{"formula": "ErCoC₂", "sg": "Amm2, #38", "xc": "DFT-r2SCAN", "Er RMS displacement per axis at 298 K [Å]": 0.063, "Co RMS displacement per axis at 298 K [Å]": 0.062, "C RMS displacement per axis at 298 K [Å]": 0.068}
{"formula": "BaFe2Se3", "sg": "Pmc21", "xc": "r2SCAN+rVV10", "centroid of the Ba-projected phonon DOS [cm^-1]": 64, "centroid of the Fe-projected phonon DOS [cm^-1]": 197, "centroid of the Se-projected phonon DOS [cm^-1]": 136}